Y<sub>2</sub>Mn<sub>2</sub>O<sub>5</sub> (Pnnm, no. 58) by hybrid DFT (HSE06) -> calculated electronic band gap 2.8 eV
MgNi<sub>3</sub>O<sub>6</sub> (Cmmm, no. 65) by DFT (r2SCAN) -> calculated electronic band gap 0.1 eV
IrTa2O7 (Pnma) by r2SCAN+rVV10 -> calculated electronic band gap 0.0 eV
Ag<sub>4</sub>ZnS<sub>3</sub> (R-3m, no. 166) by r2SCAN+rVV10 -> calculated electronic band gap 0.0 eV
Mg<sub>3</sub>MoN<sub>4</sub> (P2/c, no. 13) by DD-RSH-CAM with spin-orbit coupling -> calculated electronic band gap 2.0 eV
BaAuP (P6<sub>3</sub>/mmc, no. 194) by r2SCAN+rVV10 -> calculated electronic band gap 0.0 eV
CaAlSn (P63/mmc) by DFT (r2SCAN) -> calculated electronic band gap 0.0 eV
BaTiO (P-1, no. 2) by DFT (r2SCAN) -> calculated electronic band gap 0.0 eV
ZrSn<sub>2</sub>O<sub>4</sub> (I4/mmm, no. 139) by an optimally tuned hybrid with spin-orbit coupling -> calculated electronic band gap 1.8 eV
Na6Cd2O2(O2)3 (P3m1) by r2SCAN+rVV10 -> calculated electronic band gap 0.7 eV
Cd<sub>5</sub>Mn<sub>2</sub>Fe<sub>8</sub>Ga<sub>6</sub>S<sub>28</sub> (P1, no. 1) by DFT (r2SCAN) -> calculated electronic band gap 0.9 eV
Cs<sub>4</sub>(OH)I<sub>3</sub> (P4mm, no. 99) by hybrid DFT (HSE06) -> calculated electronic band gap 4.3 eV